First-principles data

orthorhombic BeC2V4 [Cmcm] by r2SCAN => theoretical density 5.45 g/cc, formation energy with respect to competing phases 21 meV per atom, atomization energy per atom 5.89 eV per atom, N(EF) 0.52 per eV per atom
La3ZnGe3 [Imm2], (001) surface by r2SCAN => specific surface energy 0.6 J m⁻²